DFT results

With harmonic transition-state theory on RPBE//rev-vdW-DF2, we obtain for CH3C(C)C(CH3)CHO(ads) → CH3C(C)C(CH3)CO(ads) + H(ads) on the Ru(10-15) surface a log10 of the forward rate constant in s⁻¹ (200 °C) of 5.6, a log10 of the forward rate constant in s⁻¹ (300 °C) of 7.0, a log10 of the forward rate constant in s⁻¹ (400 °C) of 7.9 and a log10 of the backward rate constant in s⁻¹ (300 °C, per site at unit coverages) of 3.2.
With harmonic transition-state theory on RPBE//rev-vdW-DF2, we obtain for the reaction SiH2OC(CH3)(CHC(CH3)(O))* → SiHOC(CH3)(CHC(CH3)(O))* + H* on Mo(111) a log10 of the forward rate constant in s⁻¹ (200 °C) of 11.1, a log10 of the forward rate constant in s⁻¹ (300 °C) of 11.5, a log10 of the forward rate constant in s⁻¹ (400 °C) of 11.7 and a log10 of the backward rate constant in s⁻¹ (300 °C, per site at unit coverages) of 8.6.
With harmonic transition-state theory on optB88-vdW//rev-vdW-DF2, we obtain for the reaction CHCHC* + O* → CCHC* + OH* on the Rh(111) surface (remark: the same calculation in rev-vdW-DF2 missed its lab check on barriers) a log10 of the forward rate constant in s⁻¹ (200 °C, per site at unit coverages) of -2.2, a log10 of the forward rate constant in s⁻¹ (300 °C, per site at unit coverages) of 0.5, a log10 of the forward rate constant in s⁻¹ (400 °C, per site at unit coverages) of 2.5 and a log10 of the backward rate constant in s⁻¹ (300 °C, per site at unit coverages) of 5.0.